Q: What does GGA-PBEsol give for the (100) surface of beryllium cadmium tin arsenide BeCdSn2As4 [I-4, no. 82] (d_slab = 11.6 Å)?
A: The ionization energy is 4.74 eV.